| formula | space group | system | method | remark | result | expt. |
|---|---|---|---|---|---|---|
| KPdH | Cmcm, No. 63 | - | GGA-PBEsol | - | B<sub>0</sub> 22 GPa | - |
| Sr2CaAl9 | R-3m | Y substituting for Sr, 1 in 8 | r2SCAN+SOC | - | DOS within ~0.4 eV of E<sub>F</sub> 0.386 states/eV per atom | - |
| Rb<sub>2</sub>K<sub>2</sub>HgP<sub>2</sub> | R-3m, No. 166 | - | HSE06 hybrid DFT | - | theoretical maximum bandgap in the neighbourhood of the Fermi energy 1.506 eV; theoretical energy gap between occupied and unoccupied states 1.506 eV | - |
| NiAs-type TiSe | - | (11-20) surface, 10.1 Å thin film | r2SCAN meta-GGA | - | avg. NN distance r<sub>NN</sub> 2.518 Å; z<sub>max</sub> − z<sub>min</sub> of the slab's atomic positions 9.009 Å; smallest interatomic separation 2.415 Å | - |
| TaMo4S10 | Cm | - | rVV10 | - | volume per atom 18.7 Å3/atom | - |
| Na<sub>4</sub>RuH<sub>6</sub> | R-3c, No. 167 | iridium at the ruthenium position (IrRu), 1 out of 4 | DD-PBE0 | - | theoretical maximum bandgap in the neighbourhood of the Fermi energy 3.405 eV; theoretical energy gap between occupied and unoccupied states 0.000 eV | - |
| NbMo2Pt | P42/mmc | neutral Mo-on-Pt antisite, 32-atom cell, from the pure elements | r2SCAN meta-GGA | - | energy of formation 0.79 eV | - |
| Ag3AuAl4S2Te6 | P1 | - | r2SCAN meta-GGA | doubtful: it includes the strain energy of another functional's geometry | ΔH<sub>mix</sub> relative to Ag<sub>2</sub>Al<sub>2</sub>STe<sub>3</sub> (P1) and Au<sub>2</sub>Al<sub>2</sub>STe<sub>3</sub> (P1) 5.808 meV/atom | - |
| YIn<sub>7</sub> | Fm-3m, No. 225 | - | mBEEF | - | DOS within ~0.4 eV of E<sub>F</sub> 0.467 states/eV per atom | - |
| 1T-NbS<sub>2</sub> | - | - | DFT-LDA | - | DOS within ~0.4 eV of E<sub>F</sub> 0.553 states/eV per atom | - |
| K<sub>2</sub>Pd<sub>2</sub>CoS<sub>4</sub> | Fmmm, No. 69 | (1 1 0) surface, 7.9 Å thin film | r2SCAN meta-GGA | - | DOS spin polarization near E<sub>F</sub> -75.31 %; highest spin moment of any atom 1.789 Bohr magnetons | - |
| TiNbWN<sub>3</sub> | P3m1, No. 156 | neutral titanium antisite on the tungsten site (TiW), 24 atoms per supercell, pure elements as reference | MACE-MPA-0 (machine-learned potential) | - | energy of formation -2.55 eV | - |
| Cs<sub>4</sub>PtO<sub>4</sub> | C2/m, No. 12 | - | HSE06 hybrid DFT | doubtful: it includes the strain energy of another functional's geometry | enthalpy of formation -0.97 eV/atom | - |
| Sc<sub>4</sub>GeBiTe<sub>2</sub> | P2/m, No. 10 | - | HSE06 hybrid DFT | - | theoretical electronic band gap 0.00 eV | - |
| AgBF<sub>5</sub> | P4/n, No. 85 | oxygen at the fluorine position (OF) (2-fold site), doped with 5% oxygen | r2SCAN meta-GGA | - | DOS within ~0.4 eV of E<sub>F</sub> 0.266 states/eV per atom | - |
| TiRhCu | I4mm, No. 107 | - | r2SCAN meta-GGA | - | enthalpy of formation -0.52 eV/atom | - |
| Ta | Im-3m, No. 229 | (0 0 1) surface, 4.9 Å thin film | SCAN+rVV10 | doubtful: it includes the strain energy of another functional's geometry | surface energy per unit area 2.78 J/m2 | Ta (bcc, Im-3m): mean surface energy 2.9 J/m² (best value, extrapolated to 0 K) |
| KTiS<sub>2</sub> | R3m, No. 160 | (11-20) surface, 7.1 Å thin film | HSE06 hybrid DFT | - | theoretical minimum direct band gap 1.044 eV | - |
| V6AlSn | Pm-3 | neutral Sn vacancy, 32-atom cell | PBEsol+DMFT | - | largest screened d-shell local moment in the paramagnetic phase 0.512 Bohr magnetons; largest equal-time local magnetic moment of any d shell 1.980 Bohr magnetons | - |
| W<sub>2</sub>Mo<sub>3</sub>S<sub>4</sub>Se<sub>6</sub> | Cm, No. 8 | - | HSE12s | doubtful: the k-points may have missed a band edge, or a crossing of bands | theoretical minimum direct band gap 2.010 eV | - |
| Co<sub>4</sub>PtNi | P6/mmm, No. 191 | neutral cobalt antisite on the platinum site (CoPt), cell size N<sub>atoms</sub> = 36 | PBEsol+DMFT | - | largest screened d-shell local moment in the paramagnetic phase 1.274 Bohr magnetons; largest equal-time local magnetic moment of any d shell 1.782 Bohr magnetons | - |
| CdSn5O6 | Pm | sheet, 1 layer | r2SCAN+D3(BJ) | doubtful | EA 3.27 eV | - |
| HfIrIn | P-62m, No. 189 | (10-10) surface, 8.8 Å thin film | HSE06 hybrid DFT | - | theoretical electronic band gap 0.00 eV | - |
| Nb<sub>5</sub>W<sub>2</sub>Mo<sub>5</sub> | C2/m, No. 12 | neutral vacancy on the niobium sublattice (VNb) (next to 6 Mo, 6 Nb and 2 W), cell size N<sub>atoms</sub> = 36 | GGA-PBEsol | - | DOS within ~0.4 eV of E<sub>F</sub> 0.695 states/eV per atom | - |